At the LDA level, cubic Ba₂TiSnO₆ (Fm3̄m, #225) (remark: without LO-TO splitting) shows a maximum zone-center phonon frequency (no LO-TO splitting) of 765 cm⁻¹.
At the PBE0@PBE level, trigonal GeBiSb₃Te₇ (P3m1, #156) (under uniaxial strain of -1.6% in the [11̄00] direction) (remark: doubtful: the step to a band edge, which was taken from another method's bands, may not hold here) shows a calculated minimum vertical band gap of 0.764 eV.